amorphous InGaZnO4 generated with a cooling rate of 270 K/ps, O atom (bonded to 1 Ga and 2 Zn; 3.19 Å from the defect) at an O vacancy (charge 0; the missing O was bonded to 2 In and 2 Zn; nearest metals In at 1.4 Å, Zn at 2.0 Å, Zn at 2.0 Å, Zn at 3.3 Å and Ga at 3.3 Å) by r2SCAN (remark: such values missed their lab check; a learned potential made the glass; the structure isn't a minimum in HSE06; includes a lasting rearrangement of the glass) => oxygen-17 quadrupolar coupling C_Q 5.66 MHz, quadrupolar asymmetry 0.12
O vacancy with added N near the amorphous HfO2/amorphous In3GaZn2O8 interface, a-HfO2 side of interface 2, d = 0.0 Å by TASK (remark: one site in one model; a metastable level in HSE06; the glass itself may hold the carrier; the same calculation in HSE06 missed its lab check) => trap energy ET − EV for the 0/-1 transition, with respect to the a-In3GaZn2O8 valence band 0.76 eV
loss of one Cl atom from adsorbed WCl3 to the surface, forming WCl2* and Cl*, on Si-terminated WSi2(112) in the tetragonal phase by r²SCAN+rVV10//rev-vdW-DF2 (remark: the same calculation in rev-vdW-DF2 missed its lab check) => activation energy from the adsorbed reactant 0.02 eV
bare Ag(111), surface Ag atom (bonded to 12 Ag; 2.3 Å below the surface's top heavy atom; one of 16 alike) by r²SCAN ΔSCF on r²SCAN+rVV10 geometries => Ag 3d5/2 core-level binding energy relative to EF (calibrated against one experimental peak) 368.39 eV, Ag 3d5/2 binding energy shift relative to the substrate peak 0.07 eV, initial-state part of BE(Ag 3d5/2) − BE(substrate Ag 3d5/2) 0.01 eV, Ag 3d5/2 core-level shift from the substrate line (final-state part only) 0.06 eV
rutile-structured TiO2 with 2 aluminum substituted for titanium and 1 missing oxygen atom per 16 formula units, lowest-energy configuration found, (100) film under +2% biaxial strain, space group P1, ideal rutile axes, single domain, 0 K, constant strain by PBEsol (remark: the same calculation in r2SCAN+rVV10 missed its lab check; the rutile cell can't hold a distortion that may lower it; the cell is polar, so this may be a frozen ferroelectric's response; undoped rutile TiO2 comes out much too soft) => large-signal out-of-plane permittivity over ±1 MV/cm 77.6, change in out-of-plane polarization from 0 to 1 MV/cm, for the stiffer sign of the field 6.75 μC/cm², out-of-plane energy storage density at 1 MV/cm (stiffer polarity) 3.37 J/cm³
MgO (Fm-3m), vacancy of O, charge +1, spin 1/2, about Oh symmetry, nucleus: O with 6 Mg at 2.10 to 2.11 Å, 3.57 Å from the atom with the most spin, mean of 24 alike by HSE06 => principal component of A(¹⁷O) with the smallest absolute value -0.66 MHz, ¹⁷O A-tensor eigenvalue of intermediate magnitude -0.68 MHz, largest-magnitude principal value of the ¹⁷O hyperfine tensor -0.96 MHz, core correction A1c to the ¹⁷O Fermi-contact hyperfine coupling -0.01 MHz
gas-phase reaction Sb(NHMe)3 → SbH(NHMe)2 + HN=CH2 by transition-state theory on CCSD(T)//PBE0-D3(BJ) (remark: not checked against measurements) => log10(k∞/s⁻¹) at 200 °C -9.7, log10(k∞/s⁻¹) at 300 °C -5.7, log10(k∞/s⁻¹) at 400 °C -2.9
the gas-phase dissociative ionization e⁻ + EtCHO → CH3CH2CO⁺ + H + 2 e⁻, parent molecule: propanal by PBE0-D3(BJ)//ωB97X-D3(BJ) => reaction threshold energy from thermochemistry at 0 K 10.50 eV
substitutional N_O in the a-Al2O3-based stack between Mo(110) electrodes, O excess 6.2 nm⁻², interface 1, a-Al2O3 side, 9.0 Å from the electrode's surface plane, site bonded to 3 Al, 8.9×10¹³ /cm² by r2SCAN (remark: one site in one model) => defect charge state q at the Fermi level of the electrode -1 e, ΔN_Bader of the electrode due to the defect (positive for electrons gained) -0.45, Bader charge of the N atom -2.41 e, distance from the N atom to its nearest bonded neighbour, Al 1.74 Å
H2O on amorphous Al2O3 with 7.2 OH/nm², molecularly adsorbed at 0.90 per nm² by ωB97M-V//r²SCAN+rVV10 (remark: not checked against measurements; one small patch, and a learned potential made the glass; the surface is metastable, as it has a lower form) => Ead (negative values indicate attraction to the surface) -0.94 eV
amorphous SiO2 with 4.1 OH/nm², reaction [CHO2]* + MoCl5 → Cl* + [CHO2]MoCl4 at a full inhibitor layer of HCOOH (bound by HCOOH + OH* → CHO2* + H2O; 4.1 per nm²), less one molecule per cell,, supercell area of 1.45 nm² by rev-vdW-DF2//r²SCAN+rVV10 (remark: not checked against measurements; one patch of a glass that a learned potential made; the slab has a lower form) => reaction energy from the separated reactants to the adsorbed products -0.29 eV
diamond cubic Si (Fd-3m), substitutional O dopant (O_Si), charge 0, atom: Si with 4 Si at 2.34 to 2.35 Å, 3.2 Å from the defect by PBEsol ΔSCF on r²SCAN geometries (remark: such values missed their lab check; one k-point can split like atoms by about 0.3 eV; the frozen core may make Si's shifts 10 to 20% too large) => ΔBE(Si 2p) vs. defect-free bulk -0.12 eV
second transition state in the aqueous oxidation of the Si-Si bond of Si(SiH3)2F-SiH3 (a cluster model of silicon) by peracetic acid, 3 further explicit waters, etchant at 1 mol/L, multistep oxidation; at this point: Si-O forms, Si-Si breaks, O-O breaks and 2 H transfers by B3LYP-D4/C-PCM => Si–Si(leaving group) distance 2.451 Å, magnitude of the unstable-mode frequency 497 1/cm
LaNiPO (P4/nmm), r2SCAN structure by PBEsol + Boltzmann transport with a constant mean free path (remark: not checked against measurements) => three-axis average of the transverse orbital MR at a field-mean free path product of 100 T nm 0.34 %, three-axis average of the transverse orbital MR at a field-mean free path product of 1000 T nm 26 %, relative resistivity change from orbital motion in a longitudinal magnetic field, averaged over three axes at Bℓ = 100 T nm 0.17 %, relative resistivity change from orbital motion in a longitudinal magnetic field, averaged over three axes at Bℓ = 1000 T nm 8.7 %
amorphous In-Ga-Zn oxide (In:Ga:Zn = 2:1:1), H atom (neighbours In at 1.86 Å (which has 4 O); nearest O at 2.43 and 2.69 Å) with the most spin in its sphere at interstitial H (charge 0; as H on metal; nearest metals In at 1.9 Å, Ga at 2.5 Å, In at 3.0 Å, Zn at 3.2 Å and In at 3.3 Å) by LAK on r²SCAN geometries (remark: a learned potential made the glass; the structure isn't a minimum in HSE06; this form is never the stable one in HSE06) => isotropic part of the ¹H hyperfine tensor 632 MHz, smallest-magnitude eigenvalue of the ¹H hyperfine matrix 631 MHz, intermediate-magnitude principal value of the ¹H hyperfine tensor 631 MHz, largest-magnitude eigenvalue of the ¹H hyperfine matrix 634 MHz
gas-phase dissociative electron attachment e⁻ + Mo(iPrCp)H2 → Mo(iPrCp)H + H⁻ by ωB97M-V//ωB97X-D3(BJ) (remark: not checked against measurements; a ground state's spin is unsure) => reaction threshold energy from thermochemistry at 0 K 2.07 eV
amorphous Ta2O5 with 4.7 OH/nm², reaction Ru(tmm)(CO)3 → Ru(tmm)(CO)2* + CO (Ru(tmm)(CO)3 = tricarbonyl(trimethylenemethane)ruthenium) at a full inhibitor layer of trimethoxy(propyl)silane (bound by Si(nPr)(OMe)3 + H* → SiC5H13O2* + CH4O; 1.6 per nm²), less one molecule per cell,, supercell area of 1.27 nm² by r²SCAN+rVV10 (remark: not checked against measurements; an unconfirmed saddle; one patch of a glass that a learned potential made; the slab has a lower form) => transition-state energy relative to the separated reactants 0.92 eV, energy barrier with respect to the adsorbed state 1.63 eV, shift of the transition-state energy by the inhibitor, inhibited less uninhibited surface, each at its best site 0.23 eV
ZnSe (F-43m), four-layer hexagonal inclusion on (111), both boundaries taken together by LDA on r²SCAN geometries => change in electron potential energy across the fault in the direction of the cation face 0.001 eV
gas-phase dissociative electron attachment e⁻ + ZnMe2 → ZnMe⁻ + CH3 by PBE0-D3(BJ)//ωB97X-D3(BJ) (remark: not checked against measurements) => reaction threshold energy from thermochemistry at 0 K 2.30 eV
LiC6 (P6/mmm) by r2SCAN (remark: not checked against measurements) => ħ²ω_p² (Drude, E ∥ a) 48.3 eV², c-axis Drude plasma energy squared 7.80 eV²
an isolated pair of neutral N and Co atoms, lowest electronic state found, relative to the separate atoms by scalar-relativistic CCSD(T) (remark: not checked against measurements) => V(r = 1 Å) 15.98 eV, V(r = 1.1 Å) 7.550 eV, V(r = 1.2 Å) 2.551 eV, V(r = 1.3 Å) -0.230 eV, V(r = 1.4 Å) -1.561 eV
adsorbed N(CH3)3 on Al-terminated θ-CuAl2(001) by optB88-vdW//rev-vdW-DF2 (remark: the same calculation in rev-vdW-DF2 missed its lab check on binding energies) => adsorption free energy in the harmonic approximation at 200 °C and 10 Pa 0.25 eV, adsorption free energy in the harmonic approximation at 300 °C and 10 Pa 0.50 eV, adsorption free energy in the harmonic approximation at 400 °C and 10 Pa 0.74 eV
layered h-Al0.67Sc0.33N (constrained flat) doped with 2.08 cat.% Mg and with O on 2.08% of the anion sites, relaxed lattice parameters and positions (zero stress), one Al31Sc16MgN47O SQS, no configurational averaging by r2SCAN (remark: the same calculation in HSE06 missed its lab check) => theoretical band gap (counting any defect levels) 2.0 eV
gaseous ZrCp, name: (cyclopentadienyl)zirconium by PBE0-D3(BJ)//ωB97X-D3(BJ) (remark: the doublet is spin-contaminated, so the true gap may differ much; a ground state's spin is unsure) => Eel(doublet) − Eel(quartet) 0.34 eV